When TiSi (space group Cmmm) is calculated with DFT-PBE, the density of states within about 0.2 eV of the Fermi level is 0.568 states/eV per atom.

When a (001)-oriented surface of monoclinic Ge₇Si (space group C2/m) (8.0 Å film, hydrogen-capped) is calculated with PBE+D3, the ionization potential is 4.48 eV.

We ran DFT-PBE on a (101̄0)-oriented surface of trigonal Sn₂AgAu (space group P3̄m1) (11.2 Å film) (remark: doubtful: it includes the strain energy of another functional's geometry) and found that its surface energy is 0.66 J/m².

We ran rSCAN on orthorhombic Pb₃SnSSe₂Te (space group Pmmm) (remark: doubtful: the k-points may have missed a band edge, or a crossing of bands) and found that its calculated gap between filled and empty levels is 0.161 eV.